Computed values

* iridium (space group Fm-3m), stretched along [100] with all other stress components relaxed to a constant 4 GPa hydrostatic pressure, stress and strain in excess of their hydrostatic values: DFT-r2SCAN (remark: past the first instability in r2SCAN) smallest iridium–iridium separation at maximum stress between atoms that were neighbours at zero strain 2.57 Å, maximum Ir-Ir distance at maximum stress among pairs that are neighbors at zero strain 3.00 Å